cubic SiC (3C, F-43m) doped with 7.6×10²⁰ cm⁻³ B (1.56% of the Si sites), periodically doped with neutral impurities, r2SCAN cell parameters from before doping, excluding SOC by HSE06 on r²SCAN geometries (remark: this method missed its lab check) -> free-hole optical mass m_opt 0.682 m_0, unscreened plasma energy ħω_p 1.24 eV
Ge-doped BP (F-43m, 6.25% of P sites substituted, 2.7×10²¹ cm⁻³), periodically doped with neutral impurities, r2SCAN cell parameters from before doping, excluding SOC by LAK on r²SCAN geometries (remark: the same calculation in HSE06 missed its lab check) -> free-hole optical mass m_opt 0.462 m_0, unscreened plasma energy ħω_p 2.83 eV
InAs (F-43m) with Sn on 6.25% of the As sites (1.1×10²¹ cm⁻³), periodic array of neutral dopants, at the undoped r2SCAN+rVV10 lattice, no spin-orbit coupling by DFT-r2SCAN (remark: the same calculation in HSE06 missed its lab check; the mass is rough, as the band is strongly mixed) -> free-hole optical mass m_opt 0.484 m_0, unscreened plasma energy ħω_p 1.78 eV
AlAs (F-43m) with Si replacing 3.12% of the As atoms (6.8×10²⁰ cm⁻³), periodically doped with neutral impurities, r2SCAN cell parameters from before doping, excluding SOC by TASK on r²SCAN geometries (remark: the same calculation in HSE06 missed its lab check; the mass is rough, as the band is strongly mixed) -> free-hole optical mass m_opt 0.559 m_0, unscreened plasma energy ħω_p 1.30 eV